Computed values

Task: estimate the GGA-PBEsol result for a Ce_Zn center in ZnO (defect charge of +2).
Answer: Ce–O distance to the 3 nearest O neighbors 2.12 Å, spring constant along the Ce–O axis for each of the 3 nearest O atoms 10.3 eV/Å², 4th shortest Ce–O interatomic distance 2.18 Å and Ce–O stretching force constant for the 4th nearest O atom 7.6 eV/Å²